Computed values

Task: estimate the DD-PBE0 on HSE06 geometries result for Cl on C's site next to Ti on Si's site in 4H-SiC in P63mc (4H polytype, charge +2, spin 1/2, on the quasi-cubic site of C and the quasi-cubic site of Si, about Cs symmetry, nucleus: Si with 3 C at 1.82 to 1.83 Å and 1 Cl at 2.28 Å, 3.9 Å from the atom with the most spin, mean of 2 alike) (remark: the isotropic part lacks core polarization).
Answer: Si-29 contact hyperfine constant -10.4 MHz and A_dip(²⁹Si) (A∥ = A_iso + 2A_dip) -1.21 MHz